{"compound": "hexagonal SnYZn", "space_group": "P6₃/mmc", "system": "+1% biaxial strain in the (0001) plane, other dimensions held", "method": "r²SCAN", "remark": "doubtful: the k-mesh, or the interpolation on it, may be too coarse", "shortest Y nearest-neighbour distance [Å]": 3.254, "maximum first-shell Y–neighbour separation r_max [Å]": 3.254}
{"compound": "monoclinic NbO₆Pb₂Y", "space_group": "C2/m", "method": "HSE", "shortest Y nearest-neighbour distance [Å]": 2.245, "maximum first-shell Y–neighbour separation r_max [Å]": 2.256}
{"compound": "monoclinic As₅Hf₂PY₄", "space_group": "Cm", "method": "r²SCAN", "shortest Y nearest-neighbour distance [Å]": 2.837, "maximum first-shell Y–neighbour separation r_max [Å]": 2.891}